Calculated properties

Q: What does DFT (r2SCAN) give for monoclinic La-Mg-Ni compound LaMg<sub>11</sub>Ni (C2/m)?
A: The average La Bader charge is 1.08 e and the average Ni Bader charge is -6.05 e.

Q: What does r²SCAN+rVV10 give for triclinic F<sub>6</sub>H<sub>5</sub>O<sub>2</sub>Sb (P-1)?
A: The average Sb Bader charge is 3.41 e, the average O Bader charge is -1.22 e, the average H Bader charge is 0.67 e and the average F Bader charge is -0.72 e.

Q: What does DFT (r2SCAN) give for beta-trilithium hexafluorogallate?
A: The average Li Bader charge is 0.92 e, the average Ga Bader charge is 2.20 e and the average F Bader charge is -0.83 e.

Task: estimate the DFT (r2SCAN) result for rhombohedral calcium plutonium nitride (Ca<sub>5</sub>Pu<sub>3</sub>N<sub>8</sub>) (R-3m).
Answer: average Ca Bader charge 1.45 e, average Pu Bader charge 2.04 e and average N Bader charge -1.68 e